Sn5GeS2Se2Te2 (space group Cm)
functional: MACE-MPA-0 (machine-learned potential)
remark: doubtful: the cell and its end members may not have kept one structure
alloy formation enthalpy from the Cm parent compounds Ge₃SSeTe and Sn₃SSeTe: 10.94 meV per atom